According to PBEsol, trigonal Li<sub>2</sub>TiF<sub>6</sub> (space group P-31m) (remark: doubtful) has a conduction-band effective mass of 8.96 m_0.